Computed values

formula & theory & result \\
\hline
BaSiF6(11-20) (R-3m)/InSe(0001) (P63/mmc) stack & r2SCAN+rVV10 & work of separation 0.20 J/m²; shortest distance across 2.97 Å; interface dipole 0.08 eV \\
PtSe2 monolayer in contact with Y(0001) & r2SCAN+rVV10 & unrelaxed work of separation 2.994 J/m²; spacing 1.905 Å; work function of the contact 3.315 eV; change of vacuum level on adding the sheet 1.528 eV \\